Relaxed structures from a DFT study of a Si dangling bond (backed by two N and one O) near the interface of Si4O5N2 on Si(001)

They can include metastable forms and reference structures, such as a clean host or a free molecule. Learned potentials proposed many of the starting structures, and made any amorphous part.

A reaction's end (H8N22O54SSi154), relaxed in HSE06:
239
Lattice="11.5491 0 0 0 11.5491 0 -0.5436 -0.5228 28.8671" pbc="T T T"
O 10.925 7.288 0.147
O 0.403 11.352 0.329
O 3.313 11.322 0.353
Si 10.312 11.42 0.525
Si 9.315 3.834 0.563
O 5.162 6.039 0.611
Si 4.953 11.259 0.649
Si 2.209 3.568 0.657
Si 4.577 7.545 0.683
Si 5.193 3.299 0.825
Si 9.49 7.444 0.997
Si 2.279 7.586 1.044
Si 1.855 11.354 1.142
Si 9.575 1.792 1.826
O 5.557 8.078 1.869
Si 5.478 5.243 2.048
Si 1.808 5.522 2.043
Si 9.567 9.573 1.97
Si 5.491 1.474 2.14
Si 1.852 1.836 2.239
Si 9.397 5.512 2.223
Si 5.542 9.669 2.309
Si 1.825 9.425 2.398
Si 7.592 1.723 3.267
Si 11.367 1.863 3.419
Si 7.406 5.601 3.417
Si 11.413 5.555 3.436
Si 7.63 9.65 3.397
Si 3.66 5.563 3.52
Si 11.345 9.454 3.527
Si 3.707 1.73 3.639
Si 3.696 9.569 3.756
Si 7.506 3.649 4.737
Si 7.509 7.606 4.706
Si 7.592 -0.065 4.82
Si 11.362 7.494 4.819
Si 11.37 11.451 4.787
Si 3.709 3.688 4.925
Si 11.386 3.703 4.869
Si 3.705 7.514 4.884
Si 3.648 11.454 5.06
Si 9.414 7.529 6.14
Si 9.485 -0.104 6.194
Si 1.754 3.683 6.242
Si 5.655 3.671 6.22
Si 9.42 3.699 6.167
Si 1.741 7.532 6.192
Si 5.651 7.554 6.186
Si 5.668 11.426 6.222
Si 1.672 -0.112 6.257
Si 9.424 5.627 7.542
Si 1.713 9.475 7.534
Si 5.625 9.481 7.55
Si 9.45 9.478 7.507
Si 1.728 1.781 7.615
Si 5.634 1.765 7.594
Si 9.46 1.792 7.573
Si 1.75 5.627 7.581
Si 5.656 5.626 7.553
Si 3.686 1.751 8.918
Si 7.543 1.757 8.944
Si 3.705 5.632 8.914
Si 7.539 5.629 8.949
Si 11.358 5.63 8.925
Si 3.654 9.495 8.866
Si 7.545 9.489 8.906
Si 11.361 9.485 8.9
Si 11.369 1.779 8.959
Si 3.664 7.597 10.248
Si -0.171 -0.163 10.309
Si 3.663 -0.171 10.279
Si 7.529 -0.163 10.317
Si -0.171 3.696 10.292
Si 3.69 3.676 10.254
Si 7.527 3.68 10.272
Si -0.171 7.587 10.267
Si 7.536 7.583 10.275
Si 9.44 3.643 11.612
Si 1.777 3.659 11.628
Si 5.602 3.68 11.621
Si 1.75 7.56 11.646
Si 9.466 7.608 11.622
Si 5.586 7.661 11.6
Si 1.767 -0.173 11.682
Si 5.569 -0.165 11.656
Si 9.46 -0.157 11.678
Si 9.483 5.615 12.832
Si 5.539 5.693 12.831
Si 1.75 1.756 13.049
Si 5.566 1.754 13.008
Si 9.444 1.76 13.048
Si 1.758 5.588 12.951
Si 1.804 9.459 13.073
Si 5.618 9.519 13.104
Si 9.45 9.492 13.07
Si 7.515 5.773 14.025
Si -0.212 5.439 14.237
Si 3.698 5.67 14.291
Si -0.181 1.713 14.427
Si 7.481 1.719 14.373
Si 3.677 1.806 14.426
Si -0.152 9.418 14.393
Si 3.714 9.452 14.516
Si 7.556 9.622 14.507
Si 7.324 3.858 15.268
Si -0.123 7.358 15.521
Si 7.531 7.539 15.574
Si 3.607 3.805 15.725
Si -0.184 -0.229 15.792
Si 3.733 -0.109 15.805
Si -0.273 3.616 15.82
Si 3.741 7.462 15.856
Si 7.616 -0.02 16.05
Si 9.053 3.855 16.739
Si 5.615 4.443 16.776
Si 9.483 7.067 16.76
Si 5.787 6.793 16.938
Si 1.694 6.865 16.91
Si 1.746 0.175 17.01
H 1.733 1.675 17.011
Si 1.697 4.361 17.042
Si 5.57 -0.052 17.307
N 9.272 5.42 17.411
Si 9.681 -0.039 17.458
O 8.274 2.752 17.754
O 1.402 7.825 18.216
O 5.354 10.101 18.203
O 6.011 3.94 18.322
N 5.635 1.331 18.419
N 9.758 7.627 18.393
O 9.505 10.221 18.425
O 10.216 1.11 18.529
O 1.967 3.689 18.522
O 6.289 6.971 18.498
Si 6.877 2.591 18.589
Si 9.683 6.008 18.942
Si 1.838 -0.073 19.345
Si 9.403 8.939 19.398
O 11.109 5.443 19.452
N 3.552 -0.128 19.602
O 3.428 8.646 19.578
Si 4.43 9.926 19.552
Si 1.819 8.352 19.679
Si 4.522 1.299 19.78
N 1.026 1.461 19.924
Si 7.153 7.099 19.868
Si 10.852 1.296 20.03
Si 1.893 3.012 19.999
N 7.812 8.697 19.987
N 1.193 9.968 20.038
O 7.379 2.332 20.093
N 8.478 5.951 20.131
N 3.45 2.487 20.535
O 1.359 7.078 20.66
O 10.387 9.008 20.736
O 7.553 -0.277 20.803
H 4.626 4.986 20.799
Si 0.433 5.688 20.8
O 5.427 9.705 20.805
O 10.61 -0.037 20.898
O 10.133 2.463 20.9
O 1.283 4.265 20.93
H 6.16 6.92 20.926
Si 7.031 9.765 21.056
Si 7.027 1.206 21.225
Si -0.089 10.171 21.169
N 5.349 1.155 21.324
Si 9.017 5.664 21.734
N 10.753 5.894 22.023
H 2.886 0.525 22.079
Si 3.871 1.612 22.067
S 4.431 4.79 22.107
O 8.655 4.167 22.213
Si 9.245 2.67 22.264
O 7.966 1.68 22.448
H 5.076 5.909 22.461
O 8.088 6.697 22.576
O 7.36 9.29 22.584
O 0.554 10.35 22.658
Si 7.261 7.857 23.328
O 5.658 7.522 23.394
O 3.961 2.005 23.646
O 10.15 2.43 23.568
H 1.535 5.162 23.645
Si 10.964 6.19 23.713
O 10.764 7.78 24.043
Si 1.013 10.877 24.151
H 7.068 4.413 24.319
N 0.858 5.494 24.318
O 2.511 -0.072 24.377
O 3.239 8.105 24.366
O 9.665 5.558 24.465
O 0.045 0.533 24.6
Si 4.724 7.552 24.721
Si 3.587 1.027 24.919
Si 10.493 1.656 24.938
N 7.843 7.773 24.934
N 0.884 9.473 25.123
N 7.122 4.969 25.16
Si 8.393 6.103 25.313
Si 10.905 8.756 25.336
O 4.908 0.248 25.44
O 4.635 6.048 25.358
O 9.794 9.914 25.471
O 9.223 0.918 25.62
Si 2.202 8.503 25.572
N 5.386 8.638 25.864
O 11.027 2.759 25.978
Si 1.356 5.558 25.968
O 3.056 1.96 26.131
Si 7.069 8.845 26.063
N 7.28 10.564 26.054
Si 5.752 5.158 26.165
O 1.852 7.073 26.254
Si 8.91 11.022 26.272
O 2.489 4.479 26.387
Si 5.929 -0.077 26.672
O 10.906 7.889 26.694
O 2.961 9.389 26.677
N 5.109 3.692 26.796
N 8.875 6.162 26.938
Si 3.414 3.299 27.006
N 0.003 5.245 26.987
Si 4.451 9.118 27.208
O 6.475 1.31 27.305
Si -0.389 3.604 27.338
O 6.307 6.042 27.419
Si 10.466 6.503 27.413
O 7.471 8.384 27.57
Si 6.079 2.765 27.932
Si 7.641 6.797 27.949
N 5.103 10.551 27.909
O 9.234 11.022 27.863
O 0.722 2.847 28.218
O 9.885 3.582 28.297
O 4.373 7.912 28.261
O 7.433 3.436 28.5
H 1.218 7.293 28.554
N 3.196 3.004 28.724

A reaction's end (H8N22O54SSi154), relaxed in HSE06:
239
Lattice="11.5491 0 0 0 11.5491 0 -0.5436 -0.5228 28.8671" pbc="T T T"
O 10.93 7.288 0.165
O 0.4 11.351 0.327
O 3.31 11.322 0.357
Si 10.308 11.419 0.521
Si 9.309 3.829 0.575
O 5.154 6.032 0.617
Si 2.2 3.561 0.657
Si 4.574 7.538 0.696
Si 4.949 11.257 0.651
Si 5.186 3.288 0.832
Si 9.491 7.444 1.009
Si 2.275 7.58 1.049
Si 1.85 11.351 1.142
Si 9.573 1.787 1.83
O 5.556 8.07 1.879
Si 1.802 5.516 2.042
Si 9.565 9.576 1.971
Si 5.487 1.466 2.147
Si 5.473 5.235 2.051
Si 1.847 1.831 2.24
Si 9.392 5.51 2.229
Si 5.54 9.665 2.309
Si 1.822 9.422 2.398
Si 7.59 1.72 3.269
Si 11.364 1.86 3.421
Si 7.401 5.599 3.42
Si 11.41 5.552 3.437
Si 7.628 9.649 3.397
Si 3.655 5.559 3.519
Si 11.343 9.453 3.527
Si 3.703 1.727 3.641
Si 3.694 9.568 3.753
Si 7.505 3.647 4.738
Si 7.507 7.605 4.705
Si 7.591 -0.067 4.82
Si 11.361 7.493 4.817
Si 11.37 11.448 4.787
Si 3.708 3.686 4.924
Si 11.385 3.701 4.868
Si 3.705 7.512 4.88
Si 3.648 11.45 5.058
Si 9.413 7.528 6.137
Si 9.485 -0.106 6.192
Si 1.754 3.683 6.238
Si 5.654 3.67 6.218
Si 9.42 3.698 6.165
Si 1.742 7.531 6.187
Si 5.65 7.553 6.184
Si 5.667 11.425 6.22
Si 1.673 11.434 6.252
Si 9.425 5.627 7.539
Si 1.717 9.474 7.528
Si 5.626 9.48 7.547
Si 9.452 9.477 7.504
Si 1.733 1.778 7.606
Si 5.635 1.764 7.591
Si 9.462 1.791 7.568
Si 1.752 5.627 7.576
Si 5.656 5.625 7.551
Si 3.686 1.75 8.912
Si 7.545 1.757 8.938
Si 11.376 1.777 8.946
Si 3.705 5.632 8.91
Si 7.541 5.629 8.945
Si 11.361 5.631 8.918
Si 3.656 9.496 8.861
Si 7.547 9.489 8.902
Si 11.366 9.486 8.892
Si 3.69 3.673 10.249
Si 3.667 7.598 10.242
Si -0.163 -0.16 10.296
Si 3.666 -0.169 10.273
Si 7.534 -0.161 10.311
Si -0.161 3.691 10.277
Si 7.531 3.679 10.266
Si -0.164 7.589 10.257
Si 7.541 7.583 10.27
Si 5.572 -0.159 11.648
Si 9.454 3.634 11.593
Si 1.777 3.657 11.624
Si 5.603 3.68 11.612
Si 1.754 7.562 11.64
Si 9.476 7.61 11.611
Si 5.589 7.663 11.593
Si 1.77 -0.17 11.674
Si 9.47 -0.153 11.664
Si 9.513 5.606 12.8
Si 5.543 5.692 12.818
Si 1.765 5.59 12.944
Si 1.748 1.754 13.047
Si 5.569 1.758 13.003
Si 9.455 1.759 13.039
Si 1.806 9.465 13.064
Si 5.62 9.525 13.092
Si 9.463 9.5 13.052
Si 7.542 5.758 13.972
Si -0.202 5.439 14.232
Si 3.704 5.675 14.285
Si -0.181 1.703 14.434
Si 7.491 1.724 14.36
Si 3.677 1.817 14.418
Si -0.147 9.419 14.387
Si 3.715 9.464 14.505
Si 7.568 9.636 14.48
Si 7.35 3.866 15.248
Si -0.124 7.361 15.516
Si 7.562 7.533 15.49
Si 3.62 3.813 15.723
Si -0.196 -0.245 15.807
Si 3.725 -0.095 15.795
Si -0.253 3.617 15.815
Si 3.74 7.477 15.841
Si 7.616 -0.013 16.037
Si 9.078 3.861 16.725
Si 5.64 4.45 16.753
Si 5.818 6.806 16.838
Si 9.479 7.076 16.753
Si 1.694 6.879 16.907
Si 1.739 0.19 17.005
H 1.718 1.69 16.995
Si 1.714 4.375 17.046
Si 5.566 -0.028 17.287
N 9.305 5.425 17.401
Si 9.657 -0.056 17.479
O 8.307 2.746 17.733
O 1.377 7.838 18.211
O 5.35 10.131 18.187
O 6.064 3.949 18.288
O 6.479 7.102 18.312
N 5.635 1.355 18.401
N 9.746 7.64 18.392
O 10.236 1.095 18.529
O 1.983 3.716 18.533
O 9.391 10.228 18.465
Si 6.906 2.591 18.566
Si 9.72 6.014 18.931
Si 1.836 -0.038 19.342
Si 9.347 8.923 19.422
O 11.153 5.474 19.45
O 3.41 8.682 19.522
Si 4.421 9.961 19.528
N 3.551 -0.09 19.597
Si 1.799 8.389 19.663
Si 4.535 1.333 19.771
Si 7.144 6.993 19.785
N 1.04 1.499 19.932
Si 10.865 1.323 20.027
Si 1.923 3.05 20.014
N 1.175 10.001 20.033
O 7.417 2.283 20.06
N 8.516 5.918 20.115
N 7.774 8.603 20.058
H 4.626 6.916 20.34
N 3.48 2.529 20.557
O 1.37 7.12 20.667
O 10.359 9.036 20.738
O 7.548 -0.329 20.814
Si 0.455 5.721 20.812
O 5.405 9.702 20.779
O 10.609 -0.001 20.904
O 10.149 2.498 20.891
S 5.563 6.125 20.885
O 1.332 4.312 20.956
Si 6.999 9.719 21.078
Si 7.05 1.171 21.203
Si -0.111 10.196 21.17
N 5.369 1.168 21.312
Si 9.024 5.665 21.733
N 10.761 5.895 22.029
H 2.901 0.537 22.075
Si 3.888 1.618 22.058
H 3.044 9.854 22.112
O 8.647 4.169 22.216
Si 9.25 2.676 22.253
O 7.987 1.665 22.422
H 3.277 9.226 22.43
O 8.091 6.708 22.556
O 7.295 9.275 22.617
O 0.516 10.37 22.668
Si 7.229 7.827 23.341
O 5.645 7.481 23.453
O 3.975 2.034 23.633
O 10.152 2.436 23.563
H 1.275 4.769 23.733
Si 10.963 6.182 23.723
O 10.8 7.763 24.08
Si 1.003 10.891 24.156
H 7.069 4.403 24.35
N 0.858 5.479 24.319
O 2.501 -0.042 24.362
O 3.235 8.074 24.401
O 9.644 5.557 24.452
O 0.04 0.548 24.617
Si 4.717 7.519 24.761
Si 3.589 1.044 24.908
Si 10.48 1.665 24.941
N 7.844 7.763 24.941
N 0.886 9.49 25.132
N 7.118 4.966 25.186
Si 8.391 6.102 25.327
O 4.904 0.256 25.433
O 4.615 6.03 25.422
Si 10.91 8.763 25.357
O 9.793 9.918 25.467
O 9.209 0.921 25.614
Si 2.192 8.503 25.584
N 5.381 8.626 25.887
O 11.006 2.776 25.977
Si 1.347 5.551 25.974
O 3.053 1.971 26.119
Si 7.065 8.836 26.067
N 7.273 10.557 26.053
Si 5.753 5.149 26.198
O 1.799 7.077 26.247
Si 8.902 11.022 26.268
O 2.479 4.474 26.394
Si 5.921 -0.082 26.669
O 10.894 7.911 26.725
O 2.952 9.377 26.696
N 5.108 3.68 26.813
N 8.883 6.161 26.949
Si 3.412 3.297 27.014
N 0.002 5.247 27.009
Si 4.447 9.112 27.222
O 6.473 1.301 27.307
Si -0.399 3.608 27.348
O 6.316 6.031 27.45
Si 10.47 6.51 27.43
O 7.477 8.382 27.575
Si 6.075 2.749 27.944
N 5.095 10.552 27.911
O 9.231 11.026 27.859
Si 7.649 6.798 27.961
O 0.715 2.838 28.215
O 9.879 3.578 28.31
O 4.369 7.91 28.278
O 7.428 3.422 28.511
H 1.225 7.288 28.555
N 3.189 2.993 28.727
